DFT results

When Be2LuN2Cl (P-6m2) is calculated with PET-OMAD-S+D3(BJ) (machine-learned potential), the enthalpy of formation is -1.16 eV atom⁻¹.

We ran DFT (LDA) on GeBiSb<sub>3</sub>Te<sub>7</sub> (P3m1, trigonal) (remark: doubtful: it includes the strain energy of another functional's geometry) and found that its enthalpy of formation is -0.11 eV atom⁻¹.

When W<sub>2</sub>SiC (P4/mmm, tetragonal) is calculated with PET-OMAD-S (machine-learned potential), the enthalpy of formation is 0.82 eV atom⁻¹.

When V<sub>2</sub>CO (P-6m2, hexagonal) is calculated with DFT-r2SCAN (remark: doubtful: it includes the strain energy of another functional's geometry), the enthalpy of formation is -1.37 eV atom⁻¹.